Calculated properties

Calculations on the (100) Ag$_{8}$Al surface (I4/mmm, No. 139) (12.8 Å thick) with r²SCAN+D4 (remark: doubtful) yield a N(E) within ~0.2 eV of E$_{F}$ of 0.276 states/eV per atom.
With optB88-vdW, we obtain for a (100) film of Ta2NbAl2 (about 14 Å thick (on the ordered crystal's own axes)) a N(E) within ~0.2 eV of E$_{F}$ of 0.629 states/eV per atom.
Calculations on the (110) TaRu surface (Cmmm, No. 65) (9.0 Å thick) with r²SCAN yield a N(E) within ~0.2 eV of E$_{F}$ of 0.526 states/eV per atom.
Calculations on an ultrathin sheet of Hf$_{3}$V$_{2}$S$_{10}$ (C2/m, No. 12) (2 monolayers) with DFT-LDA yield a N(E) within ~0.2 eV of E$_{F}$ of 0.399 states/eV per atom, a near-E$_{F}$ spin polarization of 85.82 % and a maximum site-projected spin moment of 0.964 μ_B.
With SG4, we obtain for the (110) surface of NiAu2Zn (P4mm) (6.0 Å film) a N(E) within ~0.2 eV of E$_{F}$ of 0.508 states/eV per atom.
Calculations on the (11$\bar{2}$0) Mn$_{4}$AlSnC$_{2}$ surface (P$\bar{6}$m2, No. 187) (4.4 Å thick) with HSE (remark: not the ground state) yield a N(E) within ~0.2 eV of E$_{F}$ of 0.208 states/eV per atom, a near-E$_{F}$ spin polarization of -1.70 % and a maximum site-projected spin moment of 3.188 μ_B.
Calculations on the (10$\bar{1}$0) C14 Laves phase ScTc$_{2}$ surface (9.0 Å thick) with r²SCAN+SOC yield a N(E) within ~0.2 eV of E$_{F}$ of 0.762 states/eV per atom.
Calculations on the (100) ordered Hf$_{0.5}$Zr$_{0.5}$NbSi surface (I4mm, No. 107) (5.7 Å thick) with r²SCAN+SOC yield a N(E) within ~0.2 eV of E$_{F}$ of 0.954 states/eV per atom.
With HSEsol, we obtain for dizirconium silicide (P$\bar{6}$2m, No. 189) a N(E) within ~0.2 eV of E$_{F}$ of 0.408 states/eV per atom.
With r²SCAN, we obtain for the (100) RuZn$_{3}$ surface (I4/mmm, No. 139) (3.7 Å thick) a N(E) within ~0.2 eV of E$_{F}$ of 0.634 states/eV per atom.
With vdW-DF, we obtain for the (11$\bar{2}$0) Mg$_{2}$CuAl surface (P6$_{3}$/mmc, No. 194) (10.9 Å thick) a N(E) within ~0.2 eV of E$_{F}$ of 0.340 states/eV per atom.
Calculations on the (100) YGeS surface (I4/mmm, No. 139) (7.5 Å thick) with rev-vdW-DF2 yield a N(E) within ~0.2 eV of E$_{F}$ of 0.456 states/eV per atom.
Calculations on an ultrathin sheet of ordered TiSnS$_{0.5}$Se$_{3.5}$ (Cm, No. 8) (1 layer thick) with r²SCAN+D3(BJ) yield a N(E) within ~0.2 eV of E$_{F}$ of 0.169 states/eV per atom.
With GGA-PBEsol, we obtain for the (11-20) surface of RuO3 (P6322) (4.7 Å film) a N(E) within ~0.2 eV of E$_{F}$ of 0.628 states/eV per atom.
With GGA-PBEsol, we obtain for the (010) ScZr$_{2}$Bi surface (Cmcm, No. 63) (10.4 Å thick) a N(E) within ~0.2 eV of E$_{F}$ of 1.227 states/eV per atom.
Calculations on Ca3Ag2 (P4/mbm) with r²SCAN+SOC yield a N(E) within ~0.2 eV of E$_{F}$ of 0.733 states/eV per atom.
With HSE, we obtain for the (110) V$_{4}$WRu surface (P4/mmm, No. 123) (8.4 Å thick) a N(E) within ~0.2 eV of E$_{F}$ of 0.673 states/eV per atom.
Calculations on the (001) body-centered cubic tantalum surface (8.2 Å thick) with GGA-PBEsol yield a N(E) within ~0.2 eV of E$_{F}$ of 0.807 states/eV per atom.
With GGA-PBEsol, we obtain for a (110) film of Ca5ZnIn4 (about 8 Å thick, with Al for the outermost In) a N(E) within ~0.2 eV of E$_{F}$ of 0.781 states/eV per atom.
Calculations on Ta$_{2}$MoFe (Fm$\bar{3}$m, No. 225) with DFT-LDA yield a N(E) within ~0.2 eV of E$_{F}$ of 0.564 states/eV per atom.
With HSE, we obtain for Sc$_{3}$Pt$_{2}$Al (Immm, No. 71) a N(E) within ~0.2 eV of E$_{F}$ of 0.497 states/eV per atom.
With DFT-LDA, we obtain for the (10$\bar{1}$1) Ca$_{4}$Ag$_{2}$Ga surface (R$\bar{3}$m, No. 166) (8.8 Å thick) a N(E) within ~0.2 eV of E$_{F}$ of 0.526 states/eV per atom.
With GGA-PBEsol, we obtain for the (11$\bar{2}$0) Zr$_{4}$InC$_{2}$S surface (P$\bar{6}$m2, No. 187) (5.0 Å thick) a N(E) within ~0.2 eV of E$_{F}$ of 0.674 states/eV per atom.
With optB88-vdW, we obtain for the (001) surface of LaPdSn (Pnma) (7.9 Å film) a N(E) within ~0.2 eV of E$_{F}$ of 0.731 states/eV per atom.
Calculations on the (001) VCoAs surface (Pnma, No. 62) (13.7 Å thick) with GGA-PBEsol (remark: doubtful) yield a N(E) within ~0.2 eV of E$_{F}$ of 0.869 states/eV per atom, a near-E$_{F}$ spin polarization of -12.17 % and a maximum site-projected spin moment of 1.172 μ_B.
Calculations on the (110) La$_{3}$ScZn$_{4}$ surface (P4/mmm, No. 123) (4.9 Å thick) with HSE03 yield a N(E) within ~0.2 eV of E$_{F}$ of 0.891 states/eV per atom.
Calculations on MgYPt$_{2}$ (P4/mmm, No. 123) with GGA-PBEsol yield a N(E) within ~0.2 eV of E$_{F}$ of 0.323 states/eV per atom, a shear modulus (VRH average) of 42.02 GPa, an E$_{VRH}$ of 113.5 GPa, a C11 of 158.4 GPa, a C12 of 112.9 GPa and a C13 of 102.5 GPa.
Calculations on the (10$\bar{1}$0) SrCa$_{2}$MgAu$_{4}$ surface (R$\bar{3}$m, No. 166) (4.3 Å thick) with r²SCAN yield a N(E) within ~0.2 eV of E$_{F}$ of 0.514 states/eV per atom.
Calculations on a (100)-oriented film of CaPdAgSi$_{2}$ (~10 Å thick, outermost Ag replaced by Au) with r²SCAN yield a N(E) within ~0.2 eV of E$_{F}$ of 0.464 states/eV per atom.
With r²SCAN+rVV10, we obtain for Co2PdNi2 (R-3m) a N(E) within ~0.2 eV of E$_{F}$ of 1.072 states/eV per atom, a near-E$_{F}$ spin polarization of -71.95 % and a maximum site-projected spin moment of 1.992 μ_B.
With LDA+SOC, we obtain for AuAl (Pnma, No. 62) a N(E) within ~0.2 eV of E$_{F}$ of 0.220 states/eV per atom.
Calculations on the (001) Ni$_{2}$AuCu$_{8}$ surface (C2/m, No. 12) (16.5 Å thick) with HSE yield a N(E) within ~0.2 eV of E$_{F}$ of 0.279 states/eV per atom.